Simulation summary

DFT (LDA) predicts that magnesium-site calcium (Ca_Mg) in ordered Mg0.5Zn0.5Ag (space group Fm-3m, cubic) (1 in 8) (remark: doubtful: it includes the strain energy of another functional's geometry) has a substitution energy of 0.4 eV.
SevenNet-l3i5 (machine-learned potential) predicts that Cu2ThP2 (space group P-3m1, trigonal) has a ΔEf of -0.8 eV atom⁻¹.